Simulation summary

compound & space group & system & functional & result \\
\hline
Hf3Sc5As8 & R-3m, rhombohedral & - & DFT (PBEsol) & density of electronic states g(E) within roughly 0.4 eV on either side of the Fermi level 0.332 states/eV per atom \\
Sn5Se6 & R-3m, rhombohedral & -1% biaxial strain in the (0001) plane & rev-vdW-DF2 & density of electronic states g(E) within roughly 0.4 eV on either side of the Fermi level 0.457 states/eV per atom; ΔE vs. the undeformed cell 0.857 meV per atom; average in-plane normal stress (+ tensile, − compressive) -0.556 GPa \\
Co2Ni3Si10 & Immm & +2.4% biaxial strain in the (001) plane & DFT (r2SCAN) & density of electronic states g(E) within roughly 0.4 eV on either side of the Fermi level 0.166 states/eV per atom; average in-plane normal stress (+ tensile, − compressive) 7.674 GPa \\
Al2InNAs2 & P3m1, trigonal & - & OFR2 & density of electronic states g(E) within roughly 0.4 eV on either side of the Fermi level 0.114 states/eV per atom \\